DFT results

K$_{3}$Ag$_{2}$PbCl$_{9}$ (potassium silver lead chloride) in #164 by r²SCAN+rVV10 → electronic density of states at the Fermi level N(E$_{F}$) 0.34 per eV per atom
YMg5Ag2 in Immm by r2SCAN → unscreened Drude plasma energy 5.38 eV, lowest bare plasma energy over all polarisations 5.14 eV, lowest-energy plasmon 10.28 eV, Q$_{LSP}$ (−ε′/ε″) at 633 nm 0.72, α$_{s}$ (opaque sample) 28 %, visible transmittance T$_{vis}$ at a film thickness of 10 nm 25 %
CuCr$_{2}$O$_{7}$·2H$_{2}$O in #14 by r²SCAN+rVV10 shifted to the HSE06 gap → refractive index at 19° from [001] at a wavelength of 589 nm 2.01, index of refraction along b at a wavelength of 589 nm 2.11, refractive index at 589 nm for light polarized at 35° to a 2.16
TlAl(CO$_{3}$)$_{2}$ in #148 by r²SCAN shifted to the HSE06 gap → refractive index in the long-wavelength limit 1.77, high-frequency dielectric constant 3.14, 589 nm refractive index 1.80, optical birefringence (λ → ∞) 0.148, birefringence (λ = 589 nm) 0.161, Abbe no. 38
Tl2PbNi2O6 in C2/m by r²SCAN+U → Tl 6s orbital occupancy per atom 1.3, centroid of the occupied Tl 6s PDOS (E$_{F}$ = 0) -4.70 eV, Tl 6p orbital occupancy per atom 0.8, centroid of the occupied Tl 6p PDOS (E$_{F}$ = 0) -4.29 eV, Pb 6s orbital occupancy per atom 1.0, centroid of the occupied Pb 6s PDOS (E$_{F}$ = 0) -7.84 eV
Mg$_{3}$CuGa$_{3}$Ge$_{2}$ (magnesium copper gallium germanide) in #189 by r2SCAN → interband ε$_{2}$ at 3 eV 27, interband ε$_{2}$ at 5 eV 5.7
KFe(CO$_{3}$)(PO$_{4}$) in #4 by HSE06 → theoretical band gap 1.33 eV
NaSrPt$_{6}$B$_{2}$ (sodium strontium platinum boride) in #191 by r2SCAN → unscreened Drude plasma energy 5.30 eV, lowest bare plasma energy over all polarisations 4.38 eV, lowest-energy plasmon 11.06 eV, Q$_{LSP}$ (−ε′/ε″) at 633 nm 0.32, α$_{s}$ (opaque sample) 36 %, visible transmittance T$_{vis}$ at a film thickness of 10 nm 23 %
BeB$_{2}$C$_{2}$ in #59 by r2SCAN → principal EFG component V$_{zz}$ at the Be site -0.125 ×10²¹ V/m², EFG asymmetry parameter η at the Be site 0.07, Be quadrupolar coupling magnitude 0.160 MHz, highest NQR transition frequency for Be 0.080 MHz
Ca$_{2}$Cu$_{5}$Si$_{3}$ (calcium copper silicide) in #72 by r2SCAN → Cu 3d orbital occupancy per atom 9.7, centroid of the occupied Cu 3d PDOS (E$_{F}$ = 0) -3.45 eV, Si 3p orbital occupancy per atom 3.6, centroid of the occupied Si 3p PDOS (E$_{F}$ = 0) -3.04 eV
V$_{2}$CoIr intermetallic in #123 by r2SCAN → theoretical band gap 0.00 eV
TiGeSi in Fdd2 by r2SCAN → minimum germanium–silicon bond distance d$_{min}$ 2.57 Å, minimum titanium–silicon bond distance d$_{min}$ 2.58 Å
Mg2NbMoO6 in R3 by HSE06 → theoretical band gap 2.52 eV
Y6IrCl10 in P-1, #2 by r²SCAN+rVV10 → electronic density of states at the Fermi level N(E$_{F}$) 0.094 per eV per atom
CaNi$_{2}$P$_{4}$ (calcium nickel phosphide) in #139 by r2SCAN → Ni 3d orbital occupancy per atom 8.9, centroid of the occupied Ni 3d PDOS (E$_{F}$ = 0) -2.73 eV, P 3p orbital occupancy per atom 3.7, centroid of the occupied P 3p PDOS (E$_{F}$ = 0) -5.03 eV
ordered Cu$_{2}$Sn$_{0.5}$Ge$_{0.5}$ in #63 by r2SCAN → Cu 3d orbital occupancy per atom 9.7, centroid of the occupied Cu 3d PDOS (E$_{F}$ = 0) -3.47 eV, Sn 5s orbital occupancy per atom 1.6, centroid of the occupied Sn 5s PDOS (E$_{F}$ = 0) -7.49 eV, Sn 5p orbital occupancy per atom 2.9, centroid of the occupied Sn 5p PDOS (E$_{F}$ = 0) -3.69 eV